Relaxed structures from a DFT study of As on In's site at the In core of the 30° Shockley partial in InP (F-43m)

They can include metastable forms and reference structures, such as a clean host or a free molecule. Learned potentials proposed many of the starting structures, and made any amorphous part.

The defect in the perfect supercell (AsIn287P288, charge +2), relaxed in r2SCAN:
576
Lattice="21.7031 -20.4618 0 21.7031 20.4618 0 0 0 16.707" pbc="T T T"
In 21.701 -20.459 0
P 21.703 -17.9 -0.001
In 24.115 -17.051 0
P 16.884 -14.486 -0.001
P 24.117 -14.491 0
In 19.296 -13.638 0
In 26.528 -13.64 0.001
P 12.058 -11.079 0
P 19.297 -11.079 -0.001
P 26.53 -11.079 0.001
In 14.47 -10.23 0
In 21.709 -10.228 0
In 28.939 -10.228 0.006
P 14.471 -7.671 0
P 21.715 -7.67 -0.001
In 9.642 -6.823 0.001
In 16.884 -6.821 0
In 24.127 -6.819 -0.001
In 31.402 -6.77 0.023
P 9.644 -4.264 0
P 16.883 -4.262 0
P 24.121 -4.26 0
In 4.818 -3.413 0.001
In 12.056 -3.415 0
In 19.295 -3.412 0
In 26.532 -3.408 0.001
P 4.82 -0.855 0
P 12.057 -0.856 0
P 19.294 -0.852 0
P 26.53 -0.85 0
P 40.992 -0.844 -0.001
In 7.231 -0.006 0
In 14.469 -0.007 0
In 21.706 0 0.001
P 7.232 2.553 0
P 14.47 2.554 0
P 21.704 2.559 0
P 28.939 2.561 0
P 36.174 2.572 0.001
In 9.644 3.398 0.001
In 16.882 3.401 0.001
In 24.116 3.41 0.001
In 31.349 3.413 0.002
In 38.586 3.416 0
P 9.644 5.958 0.001
P 16.883 5.962 0.001
P 24.114 5.969 0
P 31.349 5.973 0
In 12.055 6.803 0.003
In 19.293 6.817 0.002
In 26.525 6.821 0.001
In 33.76 6.823 0.001
P 12.056 9.363 0.003
P 19.293 9.378 0.001
P 26.524 9.38 0
In 14.489 10.182 0.035
In 21.704 10.231 0
In 28.935 10.23 0.001
P 21.695 12.79 0.003
P 28.933 12.789 0
In 24.108 13.642 0.002
P 24.109 16.2 0
In 20.498 -17.049 2.088
P 20.5 -14.49 2.088
P 27.73 -14.497 2.088
In 15.676 -13.639 2.089
In 22.911 -13.639 2.088
P 15.678 -11.079 2.088
P 22.913 -11.08 2.088
P 30.141 -11.089 2.09
In 10.851 -10.231 2.089
In 18.09 -10.229 2.088
In 25.323 -10.228 2.089
P 10.851 -7.672 2.089
P 18.093 -7.67 2.087
P 25.345 -7.67 2.081
P 32.551 -7.687 2.1
In 13.263 -6.823 2.089
In 20.506 -6.82 2.088
In 27.762 -6.819 2.074
In 34.923 -6.769 2.067
P 6.024 -4.264 2.089
P 13.264 -4.263 2.088
P 20.503 -4.262 2.088
P 27.745 -4.261 2.084
P 34.953 -4.225 2.064
In 8.436 -3.415 2.089
In 15.676 -3.414 2.089
In 22.914 -3.41 2.088
In 30.155 -3.404 2.084
In 37.374 -3.409 2.085
P 1.201 -0.853 2.087
P 8.438 -0.856 2.088
P 15.676 -0.854 2.088
P 22.912 -0.851 2.088
P 30.146 -0.847 2.088
P 37.375 -0.846 2.084
In 3.613 -0.003 2.088
In 10.849 -0.008 2.089
In 18.088 -0.004 2.089
In 25.323 0 2.089
In 32.559 -0.003 2.085
In 39.785 0.004 2.087
P 3.615 2.556 2.088
P 10.851 2.551 2.089
P 18.088 2.556 2.09
P 25.321 2.559 2.089
P 32.557 2.56 2.088
P 39.79 2.564 2.088
In 6.026 3.405 2.089
In 13.262 3.399 2.089
In 20.499 3.409 2.09
In 27.732 3.411 2.089
In 34.966 3.415 2.09
P 13.263 5.959 2.091
P 20.498 5.969 2.09
P 27.731 5.97 2.089
P 34.968 5.974 2.088
In 8.437 6.813 2.089
In 15.676 6.797 2.094
In 22.909 6.821 2.09
In 30.142 6.821 2.09
P 15.689 9.358 2.118
P 22.906 9.38 2.09
P 30.143 9.381 2.089
In 10.85 10.209 2.089
In 18.089 10.237 2.086
In 25.318 10.231 2.089
P 18.036 12.799 2.057
P 25.312 12.79 2.09
In 20.465 13.645 2.077
In 27.725 13.639 2.09
P 20.483 16.203 2.083
In 22.898 17.05 2.087
P 14.455 12.799 4.142
In 21.7 -20.46 4.176
P 21.703 -17.902 4.176
In 24.114 -17.052 4.177
P 16.882 -14.489 4.176
P 24.115 -14.493 4.176
In 19.294 -13.638 4.176
In 26.526 -13.643 4.177
P 12.059 -11.08 4.176
P 19.296 -11.08 4.176
P 26.527 -11.084 4.176
In 14.471 -10.23 4.177
In 21.707 -10.229 4.176
In 28.937 -10.233 4.179
P 14.473 -7.671 4.176
P 21.716 -7.67 4.174
P 28.942 -7.674 4.176
In 9.641 -6.823 4.178
In 16.886 -6.821 4.177
In 24.13 -6.82 4.171
In 31.347 -6.816 4.186
P 9.643 -4.264 4.177
P 16.884 -4.263 4.176
P 24.122 -4.262 4.175
P 31.352 -4.259 4.177
P 38.578 -4.255 4.176
In 4.815 -3.413 4.176
In 12.055 -3.415 4.177
In 19.297 -3.413 4.177
In 26.534 -3.412 4.174
In 33.762 -3.406 4.172
P 4.819 -0.854 4.176
P 12.057 -0.856 4.177
P 19.295 -0.854 4.176
P 26.53 -0.854 4.176
P 33.762 -0.847 4.178
P 40.992 -0.847 4.175
In 7.231 -0.005 4.177
In 14.469 -0.006 4.177
In 21.706 -0.001 4.178
In 28.939 0.001 4.177
In 36.173 0.004 4.175
P 7.233 2.555 4.176
P 14.47 2.553 4.177
P 21.705 2.559 4.177
P 28.939 2.56 4.177
P 36.173 2.563 4.176
In 9.644 3.404 4.177
In 16.882 3.403 4.18
In 24.116 3.41 4.178
In 31.349 3.41 4.177
In 38.584 3.414 4.176
P 9.646 5.964 4.176
P 16.883 5.964 4.183
P 24.114 5.97 4.178
P 31.35 5.97 4.176
In 12.056 6.813 4.178
In 19.291 6.825 4.176
In 26.525 6.821 4.178
In 33.761 6.823 4.178
P 12.056 9.374 4.179
P 19.288 9.386 4.177
P 26.524 9.38 4.177
In 14.46 10.237 4.18
In 21.701 10.236 4.177
In 28.935 10.23 4.178
P 21.677 12.795 4.168
P 28.931 12.789 4.179
In 24.095 13.642 4.174
In 16.868 13.651 4.17
P 24.105 16.2 4.175
In 19.287 17.057 4.176
In 20.497 -17.049 6.265
P 20.499 -14.491 6.264
P 27.732 -14.496 6.265
In 15.676 -13.638 6.265
In 22.91 -13.64 6.265
P 15.678 -11.079 6.264
P 22.912 -11.082 6.264
P 30.143 -11.088 6.265
In 10.851 -10.231 6.265
In 18.09 -10.229 6.265
In 25.322 -10.232 6.265
P 10.851 -7.672 6.265
P 18.096 -7.67 6.265
P 25.326 -7.673 6.265
P 32.56 -7.676 6.265
In 13.264 -6.823 6.265
In 20.511 -6.82 6.265
In 27.734 -6.82 6.266
In 34.968 -6.816 6.265
P 6.022 -4.264 6.265
P 13.264 -4.264 6.265
P 20.505 -4.262 6.265
P 27.737 -4.262 6.266
P 34.965 -4.258 6.266
In 8.434 -3.414 6.265
In 15.676 -3.414 6.265
In 22.917 -3.412 6.266
In 30.146 -3.408 6.266
In 37.374 -3.404 6.266
P 1.202 -0.851 6.265
P 8.438 -0.855 6.265
P 15.677 -0.855 6.265
P 22.913 -0.853 6.265
P 30.145 -0.85 6.266
P 37.376 -0.846 6.265
In 3.614 -0.001 6.265
In 10.849 -0.005 6.265
In 18.089 -0.005 6.265
In 25.324 -0.002 6.266
In 32.555 0.002 6.266
In 39.788 0.004 6.265
P 3.616 2.557 6.264
P 10.851 2.554 6.265
P 18.09 2.554 6.265
P 25.322 2.557 6.265
P 32.556 2.562 6.265
P 39.789 2.563 6.264
In 6.027 3.407 6.265
In 13.263 3.404 6.265
In 20.499 3.413 6.265
In 27.732 3.41 6.266
In 34.967 3.413 6.265
P 13.264 5.964 6.265
P 20.496 5.973 6.264
P 27.732 5.969 6.265
P 34.968 5.973 6.265
In 8.439 6.815 6.265
In 15.671 6.824 6.265
In 22.908 6.824 6.265
In 30.143 6.82 6.265
P 15.669 9.388 6.265
P 22.905 9.383 6.265
P 30.143 9.379 6.265
In 10.847 10.227 6.265
In 18.082 10.238 6.265
In 25.317 10.234 6.265
P 18.067 12.796 6.265
P 25.302 12.792 6.265
In 20.483 13.646 6.265
In 27.718 13.64 6.265
P 20.49 16.204 6.265
In 22.902 17.053 6.265
In 31.347 -6.815 8.345
P 16.883 5.964 8.346
In 21.701 -20.46 8.354
P 21.703 -17.901 8.353
In 24.114 -17.052 8.353
P 16.883 -14.488 8.353
P 24.116 -14.493 8.353
In 19.294 -13.638 8.353
In 26.526 -13.643 8.353
P 12.059 -11.08 8.353
P 19.296 -11.079 8.353
P 26.528 -11.084 8.353
In 14.471 -10.23 8.353
In 21.707 -10.229 8.353
In 28.937 -10.233 8.352
P 14.473 -7.671 8.353
P 21.716 -7.67 8.356
P 28.942 -7.674 8.354
In 9.641 -6.823 8.352
In 16.886 -6.821 8.353
In 24.13 -6.819 8.36
P 9.644 -4.264 8.352
P 16.884 -4.262 8.353
P 24.123 -4.262 8.355
P 31.353 -4.259 8.355
P 38.578 -4.254 8.355
In 4.816 -3.413 8.354
In 12.056 -3.415 8.353
In 19.297 -3.412 8.353
In 26.534 -3.412 8.358
In 33.763 -3.406 8.361
P 4.819 -0.854 8.353
P 12.057 -0.855 8.352
P 19.296 -0.854 8.353
P 26.53 -0.853 8.355
P 33.762 -0.847 8.353
P 40.992 -0.847 8.354
In 7.231 -0.004 8.353
In 14.469 -0.006 8.353
In 21.706 0 8.353
In 28.939 0.001 8.355
In 36.173 0.004 8.356
P 7.233 2.555 8.353
P 14.47 2.554 8.352
P 21.705 2.559 8.352
P 28.939 2.56 8.354
P 36.173 2.564 8.353
In 9.644 3.404 8.353
In 16.882 3.404 8.35
In 24.116 3.411 8.353
In 31.35 3.41 8.355
In 38.584 3.414 8.353
P 9.646 5.964 8.353
P 24.114 5.97 8.352
P 31.35 5.97 8.354
In 12.056 6.813 8.352
In 19.291 6.825 8.354
In 26.525 6.822 8.353
In 33.761 6.823 8.352
P 12.056 9.374 8.35
P 19.289 9.387 8.353
P 26.524 9.38 8.352
In 14.461 10.237 8.35
In 21.701 10.236 8.353
In 28.935 10.231 8.353
P 14.455 12.8 8.388
P 21.678 12.795 8.362
P 28.932 12.789 8.351
In 24.096 13.643 8.357
In 16.868 13.651 8.36
P 24.105 16.201 8.355
In 19.287 17.057 8.355
In 20.498 -17.048 10.441
P 20.5 -14.489 10.441
P 27.731 -14.497 10.441
In 15.677 -13.638 10.441
In 22.912 -13.639 10.441
P 15.678 -11.079 10.441
P 22.913 -11.08 10.441
P 30.142 -11.088 10.439
In 10.851 -10.23 10.441
In 18.09 -10.229 10.441
In 25.323 -10.228 10.441
P 10.851 -7.671 10.441
P 18.093 -7.67 10.442
P 25.345 -7.669 10.449
P 32.551 -7.687 10.43
In 13.263 -6.822 10.441
In 20.506 -6.82 10.443
P 6.024 -4.264 10.441
P 13.264 -4.263 10.441
P 20.503 -4.261 10.442
P 27.746 -4.261 10.447
In 8.436 -3.415 10.441
In 15.676 -3.413 10.441
In 22.914 -3.409 10.443
In 30.156 -3.404 10.449
In 37.374 -3.408 10.446
P 1.202 -0.852 10.442
P 8.438 -0.856 10.441
P 15.676 -0.854 10.441
P 22.912 -0.851 10.442
P 30.147 -0.846 10.442
P 37.375 -0.845 10.446
In 3.613 -0.002 10.442
In 10.85 -0.008 10.441
In 18.088 -0.003 10.441
In 25.324 0.001 10.443
In 32.56 -0.003 10.447
In 39.785 0.005 10.443
P 3.616 2.557 10.441
P 10.851 2.552 10.44
P 18.088 2.557 10.44
P 25.322 2.56 10.441
P 32.557 2.56 10.442
P 39.79 2.564 10.441
In 6.027 3.406 10.441
In 13.262 3.399 10.441
In 20.499 3.409 10.441
In 27.732 3.411 10.442
In 34.966 3.416 10.44
P 13.263 5.959 10.438
P 20.498 5.969 10.439
P 27.732 5.97 10.441
P 34.968 5.975 10.441
In 8.437 6.813 10.441
In 15.677 6.798 10.436
In 22.91 6.822 10.441
In 30.142 6.822 10.441
P 15.689 9.358 10.412
P 22.907 9.381 10.44
P 30.143 9.381 10.441
In 10.851 10.21 10.441
In 18.09 10.238 10.444
In 25.318 10.232 10.441
P 25.313 12.79 10.439
In 27.726 13.64 10.441
P 20.484 16.204 10.447
In 22.899 17.051 10.444
In 27.762 -6.819 10.458
In 34.924 -6.769 10.463
P 34.953 -4.225 10.469
P 18.036 12.799 10.473
In 20.465 13.646 10.454
In 21.702 -20.459 12.53
P 21.704 -17.9 12.529
In 24.115 -17.05 12.53
P 16.884 -14.485 12.53
P 24.117 -14.491 12.529
In 19.296 -13.637 12.53
In 26.528 -13.64 12.529
P 12.058 -11.079 12.53
P 19.297 -11.078 12.53
P 26.53 -11.079 12.528
In 14.47 -10.23 12.53
In 21.709 -10.228 12.53
In 28.939 -10.228 12.524
P 14.471 -7.67 12.53
P 21.715 -7.669 12.531
P 28.995 -7.666 12.549
In 9.642 -6.823 12.53
In 16.884 -6.821 12.53
In 24.128 -6.818 12.532
In 31.403 -6.77 12.508
P 9.644 -4.264 12.53
P 16.883 -4.262 12.53
P 24.121 -4.26 12.53
P 31.384 -4.226 12.534
In 4.818 -3.413 12.53
In 12.056 -3.415 12.53
In 19.295 -3.411 12.53
In 26.532 -3.408 12.531
P 4.82 -0.854 12.53
P 12.057 -0.855 12.53
P 19.294 -0.852 12.529
P 26.53 -0.849 12.53
P 33.765 -0.843 12.535
P 40.993 -0.843 12.531
In 7.231 -0.006 12.53
In 14.469 -0.006 12.53
In 21.706 0 12.53
In 28.942 0.002 12.533
In 36.169 0.013 12.536
P 7.232 2.553 12.53
P 14.47 2.554 12.53
P 21.704 2.559 12.529
P 28.939 2.561 12.53
P 36.174 2.573 12.529
In 9.644 3.398 12.529
In 16.882 3.402 12.529
In 24.116 3.411 12.53
In 31.349 3.413 12.529
In 38.586 3.417 12.53
P 9.644 5.958 12.528
P 16.883 5.962 12.528
P 24.114 5.97 12.529
P 31.349 5.973 12.529
In 12.055 6.803 12.526
In 19.294 6.817 12.528
In 26.526 6.821 12.53
In 33.76 6.824 12.529
P 12.056 9.364 12.527
P 19.293 9.378 12.528
P 26.524 9.38 12.529
In 14.488 10.183 12.495
In 21.704 10.232 12.53
In 28.936 10.231 12.53
P 21.695 12.79 12.527
P 28.933 12.79 12.529
In 24.109 13.642 12.528
P 24.109 16.2 12.53
In 19.278 17.06 12.537
P 38.561 -4.223 12.557
In 33.826 -3.413 12.642
P 14.423 12.794 12.601
In 16.871 13.694 12.583
In 20.498 -17.049 14.618
P 20.5 -14.489 14.618
P 27.725 -14.502 14.618
In 15.677 -13.637 14.618
In 22.912 -13.639 14.618
P 15.678 -11.078 14.618
P 22.915 -11.08 14.618
P 30.111 -11.109 14.618
In 10.851 -10.231 14.619
In 18.09 -10.229 14.618
In 25.326 -10.228 14.619
P 10.851 -7.672 14.618
P 18.093 -7.669 14.618
P 25.341 -7.669 14.618
P 32.643 -7.673 14.619
In 13.263 -6.823 14.619
In 20.506 -6.819 14.619
In 27.752 -6.814 14.619
P 34.964 -4.473 14.622
P 6.025 -4.264 14.618
P 13.264 -4.263 14.618
P 20.502 -4.261 14.618
P 27.739 -4.258 14.619
In 8.437 -3.415 14.619
In 15.676 -3.414 14.619
In 22.914 -3.409 14.619
In 30.151 -3.411 14.619
In 37.245 -3.41 14.62
P 1.202 -0.851 14.618
P 8.438 -0.856 14.618
P 15.676 -0.854 14.618
P 22.912 -0.85 14.618
P 30.151 -0.849 14.619
P 37.372 -0.84 14.619
In 3.614 -0.003 14.619
In 10.85 -0.007 14.619
In 18.088 -0.004 14.619
In 25.323 0.001 14.619
In 32.562 0.009 14.62
In 39.782 0.001 14.619
P 3.614 2.555 14.618
P 10.851 2.553 14.618
P 18.088 2.555 14.618
P 25.322 2.56 14.618
P 32.555 2.57 14.618
P 39.789 2.564 14.618
In 6.024 3.401 14.618
In 13.263 3.402 14.618
In 20.499 3.409 14.619
In 27.733 3.412 14.619
In 34.967 3.417 14.619
P 13.263 5.963 14.618
P 20.497 5.969 14.618
P 27.732 5.971 14.618
P 34.968 5.977 14.618
In 8.433 6.793 14.619
In 15.678 6.805 14.618
In 22.909 6.82 14.619
In 30.142 6.821 14.619
P 15.678 9.366 14.618
P 22.908 9.379 14.618
P 30.143 9.381 14.618
In 10.809 10.179 14.619
In 18.086 10.214 14.618
In 25.319 10.232 14.619
As 13.263 12.282 14.618
P 18.094 12.779 14.618
P 25.313 12.79 14.618
In 20.504 13.648 14.619
In 27.726 13.639 14.619
P 20.491 16.205 14.618
In 22.904 17.052 14.619
In 33.824 -3.412 16.602
P 14.422 12.793 16.636
P 28.994 -7.667 16.688
P 31.383 -4.226 16.705
P 38.561 -4.224 16.681
P 33.764 -0.843 16.704
In 28.942 0.001 16.705
In 36.168 0.012 16.703
In 16.87 13.694 16.655
In 19.278 17.06 16.702
